Simulation summary

Within DFT-r2SCAN, GaNbHfC in Pm is found to have a calculated electronic band gap of 0.00 eV.